compound & system & theory & density of states within about 0.4 eV of the Fermi level [states/eV per atom] \\
\hline
β-MoGe$_2$ & sodium incorporated on the germanium sublattice (Na$_\text{Ge}$), 1/18 substitution & r²SCAN & 0.367 \\